Task: estimate the r2SCAN+D3(BJ) result for Cl at the Se position in CdHg<sub>2</sub>S<sub>2</sub>Se (C2) (1 of 4 replaced).
Answer: substitution energy 0.27 eV